Calculations on a random mixed crystal of Ba3V0.5P1.5O8 [#166] with HSE06 yield a calculated band gap with spin-orbit coupling of 5.40 eV.